Crystal; Symmetry; measured; Method; Remark; Result
beta-ditantalum hydride; C222; Ta2H (phase not stated): formation enthalpy -32.6 kJ/mol (single crystal, 298 K); r²SCAN; -; energy of formation -0.2 eV per atom
Sc₂RhSn; P4/mmm; -; GGA-PBEsol; without LO-TO splitting; top optical phonon 250 cm⁻¹